Within r²SCAN, MgBeSi2P4 (space group I-4) is found to have a volume of 18.7 Å³ per atom.

ordered Ta0.8Nb0.2Re (space group R-3m) was studied in r²SCAN, where its volume equals 16.2 Å³ per atom.

Within HSE, CsNbTeO6 (space group Ima2) is found to have a volume of 15.3 Å³ per atom.

La3ThN4 (space group Pm-3m) was studied in r²SCAN, where its volume equals 18.2 Å³ per atom.